First-principles data

When gaseous SnCpCl3 (name: trichloro(cyclopentadienyl)tin) is calculated with binary-encounter-Bethe (BEB) theory on G0W0 levels//ωB97X-D3(BJ) (remark: not checked against measurements), the total electron impact ionisation cross-section at 70 eV is 25.3 Å², the total electron impact ionisation cross-section at 100 eV is 24.2 Å², the total electron impact ionisation cross-section at 200 eV is 18.7 Å², the total electron impact ionisation cross-section at 500 eV is 10.7 Å² and the total electron impact ionisation cross-section at 1000 eV is 6.41 Å².
When gaseous AuH (name: gold monohydride) is calculated with binary-encounter-Bethe (BEB) theory on G0W0 levels//ωB97X-D3(BJ) (remark: not checked against measurements), the total electron impact ionisation cross-section at 70 eV is 7.23 Å², the total electron impact ionisation cross-section at 100 eV is 7.07 Å², the total electron impact ionisation cross-section at 200 eV is 5.76 Å², the total electron impact ionisation cross-section at 500 eV is 3.48 Å² and the total electron impact ionisation cross-section at 1000 eV is 2.14 Å².
When gaseous TiEt4 (name: tetraethyltitanium) is calculated with binary-encounter-Bethe (BEB) theory on Hartree-Fock orbitals with an ωB97M-V threshold (remark: not checked against measurements), the total electron impact ionisation cross-section at 70 eV is 27.2 Å², the total electron impact ionisation cross-section at 100 eV is 26.3 Å², the total electron impact ionisation cross-section at 200 eV is 20.7 Å², the total electron impact ionisation cross-section at 500 eV is 12.1 Å² and the total electron impact ionisation cross-section at 1000 eV is 7.31 Å².
We ran binary-encounter-Bethe (BEB) theory on G0W0 levels//ωB97X-D3(BJ) on gaseous MeNH2 (name: methylamine) (remark: not checked against measurements) and found that its total electron impact ionisation cross-section at 70 eV is 6.01 Å², its total electron impact ionisation cross-section at 100 eV is 5.89 Å², its total electron impact ionisation cross-section at 200 eV is 4.71 Å², its total electron impact ionisation cross-section at 500 eV is 2.77 Å² and its total electron impact ionisation cross-section at 1000 eV is 1.68 Å².
When gaseous PbI3 (name: lead triiodide) is calculated with binary-encounter-Bethe (BEB) theory on G0W0 levels//ωB97X-D3(BJ) (remark: not checked against measurements; too low, as an outer core shell is left out), the total electron impact ionisation cross-section at 70 eV is 20.8 Å², the total electron impact ionisation cross-section at 100 eV is 18.7 Å², the total electron impact ionisation cross-section at 200 eV is 13.2 Å², the total electron impact ionisation cross-section at 500 eV is 7.13 Å² and the total electron impact ionisation cross-section at 1000 eV is 4.17 Å².
When gaseous Pt(MeCp)Me2(NH2) (name: amidodimethyl(methylcyclopentadienyl)platinum) is calculated with binary-encounter-Bethe (BEB) theory on G0W0 levels//ωB97X-D3(BJ) (remark: not checked against measurements), the total electron impact ionisation cross-section at 70 eV is 32.7 Å², the total electron impact ionisation cross-section at 100 eV is 31.6 Å², the total electron impact ionisation cross-section at 200 eV is 24.9 Å², the total electron impact ionisation cross-section at 500 eV is 14.6 Å² and the total electron impact ionisation cross-section at 1000 eV is 8.82 Å².
When gaseous PO (name: phosphorus monoxide) is calculated with binary-encounter-Bethe (BEB) theory on G0W0 levels//ωB97X-D3(BJ) (remark: not checked against measurements), the total electron impact ionisation cross-section at 70 eV is 4.81 Å², the total electron impact ionisation cross-section at 100 eV is 4.71 Å², the total electron impact ionisation cross-section at 200 eV is 3.78 Å², the total electron impact ionisation cross-section at 500 eV is 2.24 Å² and the total electron impact ionisation cross-section at 1000 eV is 1.36 Å².
We ran binary-encounter-Bethe (BEB) theory on G0W0 levels//ωB97X-D3(BJ) on gaseous FeI2 (name: iron diiodide) (remark: not checked against measurements) and found that its total electron impact ionisation cross-section at 70 eV is 14.2 Å², its total electron impact ionisation cross-section at 100 eV is 13.2 Å², its total electron impact ionisation cross-section at 200 eV is 10.1 Å², its total electron impact ionisation cross-section at 500 eV is 5.85 Å² and its total electron impact ionisation cross-section at 1000 eV is 3.56 Å².